With GGA-PBE, we obtain for orthorhombic Nb1 O4 Sc1 [Cmmm] a volume per atom of 12.1 Å³/atom.

With r2SCAN+D3(BJ), we obtain for chalcopyrite AgInSe2 [I-42d] a theoretical energy band gap of 0.41 eV. In the lab, it shows a band gap of 1.24 eV (chalcopyrite, direct).

Calculations on matlockite-type BaFI with GGA-PBEsol (remark: doubtful) yield a directionally averaged hole effective mass (harmonic mean) of 0.867 m_0.

With GGA-PBEsol, we obtain for tetragonal Ge1 O8 Si1 Sn2 [I-4] (remark: doubtful) a directionally averaged hole effective mass (harmonic mean) of 8.650 m_0.